Calculated properties

baddeleyite-type hafnia, substitutional Ti impurity at the Hf site next to a substitutional S impurity at the O site (Ti_Hf–S_O), charge +1, spin 1/2, on the O site with 3 Hf at a mean 2.08 Å, about C1 symmetry, nucleus: Ti with 6 O at 1.87 to 2.45 Å and 1 S at 2.32 Å, part of the defect, 2.32 Å from the atom with the most spin
functional: DD-PBE0 on HSE06 geometries
remark: transition-metal guests' couplings missed their lab check; this charge is never the stable one
isotropic part of the ⁴⁷Ti hyperfine tensor: 0.67 MHz
⁴⁷Ti anisotropic hyperfine coupling b (A∥ = a + 2b): -0.65 MHz

bixbyite indium(III) oxide (Ia3̄), substitutional Mo impurity at the In site next to a substitutional Al impurity at the In site (Mo_In–Al_In), charge +2, spin 1/2, on the In site with 6 O at a mean 2.18 Å and the In site with 6 O at a mean 2.19 Å, about C1 symmetry, nucleus: In with 6 O at 2.11 to 2.28 Å, 3.38 Å from the atom with the most spin
functional: DD-PBE0 on HSE06 geometries
remark: the isotropic part lacks core polarization
isotropic hyperfine coupling constant a_iso for ¹¹⁵In: 220 MHz
¹¹⁵In anisotropic HF coupling A_aniso (A∥ = A_iso + 2A_aniso): 5.34 MHz

Ge on Ga's site with added H near the interface of Al2O3 on GaN(0001), distance from interface 1 3.5 Å, within GaN, (0001) Ga-face in contact with Al₂O₃
functional: HSE06
remark: one site in one model; not checked against measurements
H binding energy, interstitial reference 5.1 Å into the GaN (positive = bound), n-type limit with E_F at the GaN CBM: 0.76 eV

Si dangling bond (backed by three O) with added NH2 near the interface of SiO2 on Si0.75Ge0.25(001) strained to Si, 3.6 angstroms inside the SiO₂ (amorphous) from interface 2
functional: HSE06
remark: one site in one model; the site was built around H, so may be tight; a lower structure may be missing; not checked against measurements
NH₂-radical binding energy (bound if >0), q = 0 before and after binding: 4.97 eV
E_b (positive = bound) vs. free NH₂ radical, E_F = E_VBM of Si₀.₇₅Ge₀.₂₅: 4.97 eV
E_b (>0 bound, free NH₂ radical reference) at midgap E_F of Si₀.₇₅Ge₀.₂₅: 4.97 eV
binding energy (positive if bound) relative to a free NH₂ radical, Fermi level at the CBM of Si₀.₇₅Ge₀.₂₅: 4.97 eV

a-InGaZnO₄ at a low density of 5.24 g/cm³, In atom (bonded to 5 O; 2.56 Å from the defect) at an O vacancy with one H 3.9 Å away (charge -1; as H on metal; the missing O was bonded to 2 In and 1 Ga; the metals nearest to the vacant site are In at 1.6 Å, In at 2.0 Å, In at 2.9 Å, In at 3.5 Å and Ga at 3.5 Å)
functional: r2SCAN
remark: such values missed their lab check, which had only other elements; a learned potential made the glass; metals trap two of the electrons, and in HSE06 such forms are almost never as stable as charge +1
C_Q(¹¹⁵In): 340 MHz
electric field gradient asymmetry parameter: 0.48

In-Ga-O in the amorphous phase (In:Ga at. ratio 1:1), H atom (neighbours Ga at 1.55 Å (which has 3 O), In at 2.29 Å (5 O); nearest O at 2.60 and 2.63 Å) at interstitial H (charge -1; as H on metal; nearest metals Ga at 1.5 Å, In at 2.3 Å, Ga at 3.2 Å, In at 3.3 Å and Ga at 3.3 Å)
functional: LAK on r2SCAN geometries
remark: such values missed their lab check, which had only other elements; a learned potential made the glass; usually not the lowest form at this charge
quadrupolar coupling C_Q(²H): 0.083 MHz
electric field gradient asymmetry parameter: 0.10

rutile (titania), substitutional Ga impurity at the Ti site next to a substitutional Al impurity at the Ti site (Ga_Ti–Al_Ti), charge -1, spin 1/2, about C1 symmetry, nucleus: O with 2 Ti at 1.89 to 1.99 Å and 1 Al at 1.94 Å, 2.69 Å from the atom with the most spin, mean of 2 alike
functional: PBEsol on HSE06 geometries
remark: this charge is never the stable one; the sign means little, as η is near 1
e²qQ/h for ¹⁷O: -1.44 MHz

zinc-blende gallium(III) arsenide, Ga on the As site (Ga_As), net spin moment: 3 μB for charge +1, 2 μB for charge 0
functional: DD-r2SCAN
remark: the spin is unsure; such barriers missed their lab check, and real ones can be far lower
Marcus-theory energy barrier to electron capture, initial charge +1: 1.11 eV
classical barrier for hole capture at charge state 0 (configuration-coordinate diagram): 0.02 eV
Marcus barrier for valence-band hole capture by the 0 charge state: 0.02 eV

one Cl atom on free-standing graphene with a single C vacancy whose 3 rim atoms are replaced by N, at the penetration transition state
functional: r2SCAN+rVV10
remark: bonds of the sheet break open
sheet distortion energy ΔE_dist: 5.32 eV
net spin magnetisation: 0.00 μB

SiO2 on Si0.5Ge0.5(001) strained to Si, Si dangling bond (backed by two Si and one Ge, a centre of the Pb family) near the interface, 0.9 Å into the Si0.5Ge0.5 from interface 1, total charge 0, reaction: Si-Cl + H2O → Si-OH + HCl
functional: RPBE + transition-state theory with a kT/h prefactor
remark: one path at one site in one model; not checked against measurements
common logarithm of the forward rate coefficient in s⁻¹, with zero-point correction, at 125 °C: 5.5
common logarithm of the forward rate coefficient in s⁻¹, with zero-point correction, at 400 °C: 8.7
common logarithm of the zero-point-corrected back-reaction rate in s⁻¹ at 125 °C: 10.2
common logarithm of the zero-point-corrected back-reaction rate in s⁻¹ at 400 °C: 11.6

Si-Si bond oxidation by H₂O₂ in water (silicon cluster model SiH(SiH₃)₂-SiH₃), etchant 1 mol/L, concerted oxidation, no added explicit water molecules
functional: PBE0-D3(BJ)/SMD//B3LYP-D4
remark: this method missed its lab check; another saddle is lower in this method
maximum Gibbs energy rise from the reactants or any minimum to a later transition state at 25 °C: 164.8 kJ/mol
log10 of the Eyring rate constant per bond (s⁻¹) at 25 °C and 1 M etchant: -16.1

clean Ru(0001) surface, band of the umbrella of CH3 bonded to Si (one mode per cell) at the reacting site before the step SiMe3* → SiMe2* + Me* (earlier: SiMe3(NMe2) dissociates at its bond to NMe2), lateral cell size 1.0 nm²
functional: r2SCAN+rVV10
remark: not checked against measurements
infrared band strength per cell for out-of-plane polarisation: 1.9 km/mol